First-principles data

formula, space group, case, functional, remark, result
amorphous In-Ga-Zn oxide (In:Ga:Zn = 3:1:2), -, "In atom (neighbours O at 2.11, 2.11, 2.14, 2.17 and 2.19 Å; H at 2.40 Å; nearest metal In at 3.16 Å; 2.4 Å from the defect) at interstitial H (charge 0; as H on metal; nearest metals In at 2.4 Å, Zn at 2.7 Å, Zn at 2.8 Å, Zn at 3.0 Å and In at 3.1 Å)", DFT (r2SCAN), a learned potential made the glass; the structure isn't a minimum in HSE06; this method's Ga and In couplings were 30 to 70% too small in two measured radicals; the isotropic part lacks core polarization; this form is never the stable one in HSE06, isotropic ¹¹⁵In hyperfine coupling -208 MHz; principal ¹¹⁵In hyperfine value (smallest in size) -205 MHz; principal ¹¹⁵In hyperfine value (middle in size) -208 MHz; principal ¹¹⁵In hyperfine value (largest in size) -211 MHz
polar orthorhombic (Pca21) HfO2 with uncompensated vacancies on 4.69% of the O sites, -, "stress-free, Hf32O61 cell, uniform polarization reversal with the polar and spacer layers swapping roles", DFT (PBEsol), the same calculation in r2SCAN+rVV10 missed its lab check; real films switch at far lower fields, intrinsic coercive field from the path's steepest slope (forward) 18.3 MV/cm; intrinsic coercive field from the path's steepest slope (backward) 12.4 MV/cm
substitutional W at a site 4.5 Å below the Ti(0001) surface, -, -, rev-vdW-DF2, "this method missed its lab check on pure metals; magnetic, but relaxed without spin", "substitution energy (W taken from solid W, Ti returned to solid Ti) 0.64 eV"
monoclinic HfO2, -, "niobium at the hafnium position, net spin 0 μB at charge +1 and 1 μB at charge 0", HISS, this method missed its lab check, transition level above valence band (+1/0) 4.12 eV; transition level below conduction band (+1/0) 2.45 eV
bare W(110), -, "full inhibitor layer of butanoic acid (bound by nPrCOOH → C4H7O* + O* + ½ H2), 1.48 nm² cell, 4.0 molecules per nm²", r2SCAN+rVV10, the first product reacted further, diameter of the widest opening once the most weakly held molecule is removed 3.6 Å; fraction of the surface covered by the molecules' van der Waals spheres 0.94; diameter of the widest opening 1.8 Å; mean height of the molecules' top atoms above the surface 5.9 Å
"Si(100)-(2×1), with one H on each dimer atom", -, "etch step (*Si)2(*SiH)SiCl + HCl(g) → (*Si)(*SiH)SiCl2 + *SiH (HCl breaking the Si-Si back bond), 1.18 nm² cell", RPBE//r2SCAN+rVV10, not checked against measurements; other bonds change too, reaction energy (from the separated reactants to the product) 0.42 eV
bare Cu(111), -, "reaction C2H5* + H2O → C2H6 + OH* at a full inhibitor layer of iodoethane (bound by EtI → C2H5* + I*; 2.7 per nm²), 1.48 nm² cell, gas at 10 Pa", transition-state theory on optB88-vdW//r2SCAN+rVV10, r2SCAN+rVV10 missed its lab check on layers' densities and losses, "log10 of the net rate per site in s⁻¹, ignoring competing reactions (150 °C) -3.6; log10 of the net rate per site in s⁻¹, ignoring competing reactions (250 °C) -2.7; log10 of the net rate per site in s⁻¹, ignoring competing reactions (350 °C) -2.1; log10 of the net rate per site in s⁻¹, ignoring competing reactions (450 °C) -1.6"
reaction Ru(EtCp)(dmpd)(g) + 28 H2O(g) → Ru(s) + 14 CO2(g) + 38 H2(g), -, "dmpd: 2,4-dimethylpentadienyl", r2SCAN+rVV10//rev-vdW-DF2, "this method missed its lab check, putting depositions too far uphill", electronic reaction energy 16.76 eV; reaction free energy with each gas at 1 bar (200 °C) -1.78 eV; reaction free energy with each gas at 1 bar (300 °C) -4.24 eV; reaction free energy with each gas at 1 bar (400 °C) -6.81 eV
"slab model of the monoclinic Hf0.5Zr0.5O2 (-111) surface (P21/c, free-standing, 5 cation layers)", -, "Hf and Zr in alternate planes, at -1.5% biaxial strain, bare", one-shot HSE06 on r2SCAN+rVV10 orbitals and geometries, not checked against measurements; the k-mesh can miss a band edge, "electron affinity (from the bulk band edge, face with the higher vacuum level) 2.61 eV; electron affinity (from the bulk band edge, face with the lower vacuum level) 2.57 eV"
reaction Rh(hfac)* + H* → Rh* + Hhfac* on Rh(111), -, "Hhfac: hexafluoroacetylacetone (enol), hfac: hexafluoroacetylacetonate", optB88-vdW//rev-vdW-DF2, "the same calculation in rev-vdW-DF2 missed its lab check; the saddle is only one stage's, and another may be higher; DFT didn't follow the whole path", activation barrier from the separately adsorbed reactants 0.92 eV
gas-phase ion-pair formation e⁻ + AlF3(thf) → AlF2(thf)⁺ + F⁻ + e⁻, -, thf: tetrahydrofuran, r2SCAN-D4//ωB97X-D3(BJ), not checked against measurements, thermochemical threshold energy at 0 K 9.59 eV
7 atomic layers of Ta-terminated rocksalt TaN(111) between CsCl-type NiAl(110) leads, -, "listed from the bottom up, matched at 8:11:8 surface cells, strained by up to 2.4%, each crystal's close-packed rows turned from the last one's by 8° then 8°", DFT (PBEsol), the same calculation in r2SCAN missed its lab check; an idealized interface, work of adhesion (between the TaN and the upper NiAl) 4.18 J/m²
CH4 adsorbed on bare amorphous InGaZnO4, -, "coverage 0.86 per nm², intact", HSE06-D3//r2SCAN+rVV10, "not checked against measurements; one small patch, and a learned potential made the glass", adsorption energy (negative if bound) -0.38 eV
reaction 14 Al(CH3)2Cl(g) + TiF4(g) → Al3Ti(s) + 7 Al(CH3)Cl2(g) + 4 AlF(g) + 21 CH3(g), -, -, ωB97M(2) with measured sublimation enthalpies and rev-vdW-DF2's formation energy of the solid, the same calculation in ωB97M-V missed its lab check, reaction enthalpy at 298 K 41.86 eV
reaction AlH(CH3)2* → Al(CH3)2* + H* on Al-terminated θ-CuAl2(001) precovered with 2.2 acac per nm², -, "1.83 nm² cell, acac: acetylacetonate", rev-vdW-DF2, this method puts whole depositions too far uphill; the surface itself rearranges; the layer rearranges into a lower form than its reference; the layer has a lower arrangement that the search missed, reaction energy (each species adsorbed separately) 0.05 eV
cluster of 4 Cu atoms on the bare TiC(100) surface, -, "lowest form found, unreacted with the surface", r2SCAN+rVV10, this method missed its lab check, binding energy per atom against isolated adatoms (positive if bound) 0.74 eV; energy to detach one atom as an isolated adatom 1.16 eV; energy per atom relative to the bulk metal 0.78 eV; binding energy per atom against free atoms (positive if bound) 3.36 eV; energy to split into adsorbed clusters of 2 and 2 atoms 1.43 eV
phosphosilicate glass (PSG) with P:Si = 1:8 (Si32P4O74 model), -, one CH4 molecule, r2SCAN on r2SCAN+rVV10 geometries, not checked against measurements; the glass is a bond-switching model, "solution energy at the lowest site (from the free gas, negative if bound, median over 5 cells) -0.04 eV"
alpha-Al2O3, R-3c, "Cl on O's site next to interstitial H, charge +1, spin 1/2, about C1 symmetry, nucleus: O with 4 Al at 1.78 to 1.97 Å, 2.09 Å from the atom with the most spin", hybrid DFT (HSE06), this charge is never the stable one, principal ¹⁷O hyperfine value (smallest in size) -21.9 MHz; principal ¹⁷O hyperfine value (middle in size) -22.0 MHz; principal ¹⁷O hyperfine value (largest in size) -50.1 MHz; core-polarization part of the isotropic ¹⁷O hyperfine coupling 7.03 MHz
one Cu atom incorporated in the a-SiC:H network with 42% H, -, "charge -1, mean over cells' lowest sites", DFT (r2SCAN), the glass is a bond-switching model, net spin moment 0 μB
Ga dangling bond back-bonded to three N atoms near the Al2SiO5/GaN(0001) interface, -, "0.9 Å into the GaN from interface 1, the Ga face, (0001), of GaN against Al2SiO5, total charge +1, reaction: Ga-H + H on an anion → bare Ga + H2", hybrid DFT (HSE06), one path at one site in one model; not checked against measurements, "energy of the transition state relative to the neutral dangling bond alone, H2 in the gas and a hole at the valence edge of GaN -2.22 eV; energy of the final state relative to the neutral dangling bond alone, H2 in the gas and a hole at the valence edge of GaN -2.40 eV"
"Kr–Cd pair (neutral atoms, isolated)", -, "lowest electronic state found, classical scattering by the repulsive part of the potential, Cd striking Kr at rest, by laboratory energy", scalar-relativistic r2SCAN, not checked against measurements, nuclear stopping cross section (at 234 eV) 565 eV Å²; nuclear stopping cross section (at 702 eV) 1060 eV Å²; nuclear stopping cross section (at 2341 eV) 2000 eV Å²; nuclear stopping cross section (at 7024 eV) 3120 eV Å²
exit-channel complex of the gas-phase RhCl(CO)2 + AlH3 → RhH(CO)2 + AlH2Cl ligand exchange, -, singlet, PBE0-D3(BJ)//ωB97X-D3(BJ), not checked against measurements, enthalpy at 298 K relative to the separated reactants -283.6 kJ/mol
short-circuited capacitor of tetragonal P4mm BaTiO3(001) with Ni-terminated NiAl(001) electrodes, -, "16 cation planes thick, ending in TiO2 below and BaO above, CsCl-type NiAl strained to fit the film, abrupt single-domain model, polarized toward the top interface", r2SCAN+rVV10, "not checked against measurements; a band edge is near the Fermi level in r2SCAN+rVV10, so carriers may spill into the film", out-of-plane electric field in the film (negative if it opposes the polarization) -0.1 MV/cm
amorphous oxide of Ga and Zn in the atomic ratio 5:1, -, "Ga atom (bonded to 4 O at 1.85 to 1.89 Å), defect-free, quenched sample 1", r2SCAN with semicore states, such values missed their lab check; a learned potential made the glass, quadrupole coupling C_Q of ⁷¹Ga -15.5 MHz
rutile TiO2 with 2 Ti replaced by Ga and 1 oxygen vacancy in a supercell of 8 formula units, -, "lowest arrangement found, (101) film clamped to the lattice of IrO2, space group P1, the ideal rutile cell's axes", PBEsol on r2SCAN+rVV10 geometries, this method missed its lab check; for one orientation of the dopants, optical permittivity along a 6.27; optical permittivity along b 6.03; optical permittivity along c 7.01
amorphous oxide of In and Ga in the atomic ratio 1:1, -, "In atom (bonded to 6 O; 3.97 Å from the defect) at an O vacancy holding one H (charge -1; as H on metal; the missing O was bonded to 3 In; nearest metals In at 1.7 Å, In at 1.9 Å, In at 2.4 Å, Ga at 3.4 Å and In at 3.4 Å)", DFT (r2SCAN), "such values missed their lab check, which had only other elements; a learned potential made the glass; metals trap two of the electrons, and in HSE06 such forms are almost never as stable as charge +1", quadrupole coupling C_Q of ¹¹⁵In 220 MHz; field-gradient asymmetry η 0.62
the aqueous cleavage of the Si-O bond of SiF3-OB(OH)2 (a cluster model of borosilicate glass) by HF2⁻, -, "3 further explicit waters, etchant at 1 mol/L, a second alternative to the lowest path found, associative path", ωB97M-V/SMD//B3LYP-D4, "this method missed its lab check; rough, as a constrained structure stands in for a saddle", Gibbs energy barrier at 25 °C (largest rise from the reactants or any minimum reached first) 19.5 kJ/mol
the reaction MoH2Cp2* → MoHCp2* + H* on Mo(110) precovered with 11.4 O per nm², -, 1.75 nm² cell, harmonic transition-state theory on RPBE//rev-vdW-DF2, "the layer has a lower arrangement that the search missed; the barrier may be far too high, as the path may not begin at the reactant's lowest pose; the layer rearranges into a higher form than its reference, and a lower one may exist; a lower path, on which other bonds change too, may exist; may be too fast, as any rise to the separated fragments isn't counted; the reactant is unbound in this method, so this means little", log10 of the forward rate constant in s⁻¹ (200 °C) -9.5; log10 of the forward rate constant in s⁻¹ (300 °C) -5.4; log10 of the forward rate constant in s⁻¹ (400 °C) -2.6
biaxially strained (−1.5%) clean Ge(001)-(2×1), -, "reaction SiH2Cl2(g) → SiH2Cl* + Cl* (dissociative adsorption; the two halves go to facing atoms of two dimer rows) at whichever two nearby dimer atoms give the lowest path (bare Ge and bare Ge), 2.48 nm² cell", HSE06-D3(BJ)//r2SCAN+rVV10, not checked against measurements, "adsorption energy before reaction (negative if bound) -0.59 eV; reaction energy (from the separated reactants to the product) -1.30 eV; reaction energy (from the separated reactants to the product, at the best site found) -1.35 eV"
an isolated pair of neutral Ti and Tc atoms, -, "lowest electronic state found, relative to the separate atoms", scalar-relativistic CCSD(T), not checked against measurements, interaction energy (0.9 Å apart) 169.8 eV; interaction energy (1 Å apart) 98.53 eV; interaction energy (1.1 Å apart) 56.79 eV; interaction energy (1.2 Å apart) 31.40 eV; interaction energy (1.3 Å apart) 15.80 eV
gaseous NSi2H6, -, name: disilylaminyl radical, binary-encounter-Bethe (BEB) theory on Hartree-Fock orbitals with an ωB97M-V threshold, not checked against measurements, total electron-impact ionization cross section at 10 eV 0.0117 Å²; total electron-impact ionization cross section at 12 eV 0.157 Å²; total electron-impact ionization cross section at 15 eV 1.07 Å²; total electron-impact ionization cross section at 20 eV 3.48 Å²; total electron-impact ionization cross section at 30 eV 6.93 Å²; total electron-impact ionization cross section at 50 eV 9.38 Å²
amorphous TiO2 surface bearing 4.1 OH groups per nm², -, "HfCl4 adsorbed on a full inhibitor layer of (dimethylamino)trimethylsilane (bound by SiMe3(NMe2) + H* → SiC3H9* + C2H7N; 3.4 per nm²), 1.46 nm² cell, gas at 10 Pa", transition-state theory on HSE06-D3(BJ)//r2SCAN+rVV10, not checked against measurements; it binds more strongly between the inhibitors; one patch of a glass that a learned potential made; rates may be too high at low temperature; with estimated vibrations, "log10 of the equilibrium fractional coverage by the intact molecule, ignoring reactions (250 °C) -8.0"